First-principles data

Calculations on the reaction GeH2(g) + Cl* → GeH2Cl* (insertion in a surface bond) at a surface Si atom that is rebonded to a step on chlorine-passivated silicon (001) 2×1 surface having SB steps with rebonded edge atoms (slab model with a 4.73 nm² lateral cell) with RPBE//r2SCAN+rVV10 (remark: not checked against measurements) yield an energy barrier measured from the adsorbed state of 1.06 eV, an apparent activation energy (TS relative to the separated reactants) of 0.58 eV and an Ea,rev of 1.91 eV. Calculations on the reaction SiH2Cl* + H* → SiH2* + HCl(g) (elimination from an adsorbed fragment; the group's Cl leaves with the other site's H, and its Si atom bonds to that site) at an atom of a step's edge and the lower terrace's nearest (Si-SiH2Cl and C-H) on H-precovered 4H-SiC(0001̄) surface with bilayer steps, bare only where the reaction needs open sites (slab model with a 2.62 nm² lateral cell) with RPBE//r2SCAN+rVV10 (remark: not checked against measurements) yield a barrier height of 3.24 eV and a reverse barrier height with respect to the products in their adsorbed state of 1.77 eV. With HSE06-D3(BJ)//r2SCAN+rVV10, we obtain for the reaction SiMe3(NEt2) → SiMe3* + NEt2* (SiMe3(NEt2) = (diethylamino)trimethylsilane) on amorphous Al₂O₃ with 7.2 OH/nm² (1.11 nm² of surface per supercell) (remark: r2SCAN+rVV10 missed its lab check on barriers; one patch of a glass that a learned potential made; the slab has a lower form) a reaction barrier from the adsorbed state of 1.57 eV and an apparent barrier (transition state vs. separated reactants) of 0.38 eV. With ωB97M-V//r2SCAN+rVV10 with a CCSD(T) cluster correction, we obtain for the etch step (*O)2SiF2 + HF(g) + NH3(g) → (*O)SiF3 + *OH + NH3(g) (HF breaking the Si-O back bond, with NH3 as the proton's relay; once the site has reacted with 1 HF) on amorphous SiO₂ with an OH coverage of 4.1 nm⁻² (one Si at the site coordinated before the step to F at 1.57 and 1.58 Å and O at 1.59 and 1.61 Å, 1.45 nm² simulation cell) (remark: r2SCAN+rVV10 missed its lab check on barriers; a higher saddle may lie on the way; one patch of a glass that a learned potential made; one site of one small amorphous model; the surface is metastable, as it has a lower form) an energy barrier from the adsorbed state of 0.61 eV, an energy of the transition state relative to the isolated reactants of -0.95 eV, an activation energy of the reverse reaction, measured from an intermediate of 0.52 eV and a highest overall barrier between any state and a later state, with the desorption step counted of 0.99 eV. Calculations on the etch step (*Ge)(*GeH)2GeH + HBr(g) → (*Ge)(*GeH)2GeBr + H2(g) (HBr replacing H) on H-covered Ge(110) with one adatom bound to each topmost Ge (simulation box with 1.36 nm² in-plane area) with HSE06-D3(BJ)//r2SCAN+rVV10 with a ωB97M-V cluster correction (remark: r2SCAN+rVV10 missed its lab check on barriers) yield an activation energy Ea with respect to the adsorbed reactant state of 1.32 eV, an E(TS) − E(separated reactants) of 1.17 eV and an energy barrier for the back reaction from the adsorbed product complex of 1.47 eV. Calculations on the reaction O-H* + GaEt3 → O-GaEt2* + C2H6 (first ligand exchange) on hydroxylated monoclinic HfO2(-111), with 2.3 terminal OH and 2.3 bridging OH per nm² (1.31 nm² cell) with ωB97M-V//r2SCAN+rVV10 (remark: r2SCAN+rVV10 missed its lab check on barriers; a higher saddle may lie on the way; other bonds change too) yield an energy barrier measured from the adsorbed state of 0.93 eV, an apparent activation energy (TS relative to the separated reactants) of -0.70 eV and a reverse barrier height with respect to the products in their adsorbed state of 1.05 eV. With r2SCAN+rVV10, we obtain for the reaction C2H5S* + H2O → EtSH + OH* at a full inhibitor layer of ethanethiol (bound by EtSH → C2H5S* + ½ H2; 6.1 per nm²) on clean Cu(111) surface (1.48 nm² of surface per supercell) (remark: this method missed its lab check on layers' densities and losses; a lower path may exist) a reaction barrier from the adsorbed state of 0.98 eV and an apparent barrier (transition state vs. separated reactants) of 0.84 eV. Calculations on the reaction O-H* + WF6 → O-WF5* + HF on Cu₂O(100) with a bridging OH density of 5.6 nm⁻², as a model of the native oxide on Cu (1.43 nm² of surface per supercell) with r2SCAN+rVV10 (remark: this method missed its lab check on barriers) yield a reaction barrier from the adsorbed state of 0.63 eV and an apparent barrier (transition state vs. separated reactants) of -0.20 eV. Calculations on the etch step (*N)2(*NH)Si(NH2) + HBr(g) → (*N)2(*NH)SiBr + NH3(g) (HBr replacing NH2) on (0001) surface of β-Si₃N₄ with 6.0 NH₂ nm⁻² and 6.0 NH nm⁻² (periodic surface cell, 1.50 nm² in area) with ωB97M-V//r2SCAN+rVV10 (remark: r2SCAN+rVV10 missed its lab check on barriers; a higher saddle may lie on the way; the saddle covers only a later part of the step) yield a barrier height measured from the initial state of the reaction path of 1.87 eV and an energy of the transition state relative to the isolated reactants of 0.79 eV. With optB88-vdW//r2SCAN+rVV10, we obtain for the reaction Hf(NMe2)4 → Hf(NMe2)3* + NMe2* (Hf(NMe2)4 = tetrakis(dimethylamido)hafnium) on CoSi₂(111) terminating in a Si-Co-Si sandwich layer, without adsorbates (1.10 nm² of surface per supercell) (remark: r2SCAN+rVV10 missed its lab check on barriers; crowded by its periodic images) a reaction barrier from the adsorbed state of 0.56 eV and an apparent barrier (transition state vs. separated reactants) of -2.52 eV. Calculations on the etch step *Ga + *AsH + HF(g) + HF(g) → *Ga-F + *AsH-H + HF(g) (HF splitting its H-F bond over Ga and AsH, with a second HF as the proton's relay) on GaAs(110), with one OH on each top Ga and one H on each top As (periodic surface cell, 1.35 nm² in area) with ωB97M-V//r2SCAN+rVV10 (remark: not checked against measurements; the surface is metastable, as it has a lower form) yield an energy barrier from the adsorbed state of 2.55 eV, an energy of the transition state relative to the isolated reactants of 0.89 eV and an activation energy of the reverse reaction, measured from an intermediate of 1.06 eV. Calculations on the reaction Si2H6(g) → SiH3* + SiH3* (dissociative adsorption; SiH3 goes to the As atom and SiH3 to the Si atom) at the two atoms of one dimer (bare Si and bare As) on Si(001)-(2×1):H surface, apart from the reacting sites (slab model with a 2.36 nm² lateral cell) with RPBE//r2SCAN+rVV10 (remark: r2SCAN+rVV10 missed its lab check on barriers) yield an energy barrier measured from the adsorbed state of 0.50 eV, an apparent activation energy (TS relative to the separated reactants) of 0.79 eV, an Ea,rev of 0.62 eV and an overall barrier height, largest energy difference between any state and a later, higher one of 0.79 eV.